According to r2SCAN+D4, SeO2 (Ama2) (window: 700 1400) has a Raman shift of the strongest line from 700 to 1400 cm⁻¹ of 902 cm-1, a Raman scattering efficiency of the strongest peak in the 700–1400 cm⁻¹ range of 576.0 10⁻⁹ per cm and steradian, a Raman efficiency summed over all non-longitudinal modes between 700 and 1400 cm⁻¹ of 682.3 10⁻⁹ per cm and steradian, a Raman peak area ratio A(strongest, 700–1400 cm⁻¹)/A(total above 50 cm⁻¹) for non-LO modes of 25 % and an ω_max(Γ) without LO-TO splitting of 929 cm-1.
At the DFT (r2SCAN) level, Sr2VO4(OH) (P21/c) (window: 700 1400) shows a Raman shift of the strongest line from 700 to 1400 cm⁻¹ of 848 cm-1, a Raman scattering efficiency of the strongest peak in the 700–1400 cm⁻¹ range of 91.5 10⁻⁹ per cm and steradian, a Raman efficiency summed over all non-longitudinal modes between 700 and 1400 cm⁻¹ of 196.5 10⁻⁹ per cm and steradian, a fraction of the full spectrum's integrated Raman intensity due to the strongest line from 700 to 1400 cm⁻¹ of 17 % and an ω_max(Γ) without LO-TO splitting of 3517 cm-1.
At the DFT (r2SCAN) level, TiNbO4(OH) (Pnma) (window: 700 1400) (remark: with a line 95% as strong at 944 cm⁻¹) shows a Raman shift of the strongest line from 700 to 1400 cm⁻¹ of 840 cm-1.
According to DFT (r2SCAN), KCO3 (P-1) (remark: with a line 82% as strong at 718 cm⁻¹) has a Raman shift of the strongest line from 700 to 1400 cm⁻¹ of 823 cm-1.
At the DFT (r2SCAN) level, IKO3 (R3) (remark: with a line 81% as strong at 720 cm⁻¹) shows a Raman shift of the strongest line from 700 to 1400 cm⁻¹ of 751 cm-1.
According to DFT (r2SCAN), O5SeTi (P2_1/c) (window: 700 1400) has a Raman shift of the strongest line from 700 to 1400 cm⁻¹ of 715 cm-1, a Raman scattering efficiency of the strongest peak in the 700–1400 cm⁻¹ range of 3565.4 10⁻⁹ per cm and steradian, a Raman efficiency summed over all non-longitudinal modes between 700 and 1400 cm⁻¹ of 4305.2 10⁻⁹ per cm and steradian, a fraction of the full spectrum's integrated Raman intensity due to the strongest line from 700 to 1400 cm⁻¹ of 60 % and an ω_max(Γ) without LO-TO splitting of 1004 cm-1.
According to DFT (r2SCAN), F2IKO2 (P-4) (window: 700 1400) has a Raman shift of the strongest line from 700 to 1400 cm⁻¹ of 811 cm-1, a Raman scattering efficiency of the strongest peak in the 700–1400 cm⁻¹ range of 347.4 10⁻⁹ per cm and steradian, a Raman efficiency summed over all non-longitudinal modes between 700 and 1400 cm⁻¹ of 524.4 10⁻⁹ per cm and steradian, a fraction of the full spectrum's integrated Raman intensity due to the strongest line from 700 to 1400 cm⁻¹ of 38 % and an ω_max(Γ) without LO-TO splitting of 849 cm-1.
According to DFT (r2SCAN), FNa5O16Si4Y4 (I-4) (window: 700 1400) has a Raman shift of the strongest line from 700 to 1400 cm⁻¹ of 856 cm-1, a Raman scattering efficiency of the strongest peak in the 700–1400 cm⁻¹ range of 27.6 10⁻⁹ per cm and steradian, a Raman efficiency summed over all non-longitudinal modes between 700 and 1400 cm⁻¹ of 44.5 10⁻⁹ per cm and steradian, a fraction of the full spectrum's integrated Raman intensity due to the strongest line from 700 to 1400 cm⁻¹ of 25 % and an ω_max(Γ) without LO-TO splitting of 978 cm-1.